DFT results

crystal  symmetry  theory  remark  formation energy [eV/atom]
hexagonal antimony selenobromide  P6<sub>3</sub>mc, No. 186  rev-vdW-DF2  -  -0.5
C2H6Br5SeTa  Cmc21  PET-OMat-S+D3(BJ) (machine-learned potential)  -  -0.6
tetragonal SnTaTi<sub>2</sub>  P4<sub>2</sub>/mmc, No. 131  r²SCAN  -  -0.2
SrAg2Al3  P6/mmm  HSE  doubtful: it includes the strain energy of another functional's geometry  -0.3